hexagonal Ru in P6_3/mmc, pair of boron and hydrogen interstitials, 3.49 Å pair in a 96-site cell, first shells of 6 Ru for B and 6 Ru for H, 1 host atom common to both
functional: DFT (r2SCAN)
change in total relaxation volume on association of the two defects: 0.0 Å3
maximum host-atom displacement: 0.13 Å
partial charge on boron from Bader analysis: -0.04 e
shortest B-Ru interatomic distance: 2.01 Å
partial charge on hydrogen from Bader analysis: -0.20 e
shortest H-Ru interatomic distance: 1.90 Å

Nb in Im-3m, H-O pair (interstitial H and interstitial O), 108-site supercell, 3.74 Å apart, sharing 1 host neighbour, H beside 4 Nb, O beside 6 Nb
functional: DFT (r2SCAN)
change in total relaxation volume on association of the two defects: -0.1 Å3
maximum host-atom displacement: 0.41 Å
partial charge on hydrogen from Bader analysis: -0.68 e
shortest H-Nb interatomic distance: 1.90 Å
partial charge on oxygen from Bader analysis: -1.38 e
shortest O-Nb interatomic distance: 2.06 Å